First-principles data

[HSE06 hybrid DFT] NaAlAsH (P63mc), at 6 GPa: calculated minimum direct band gap = 3.633 eV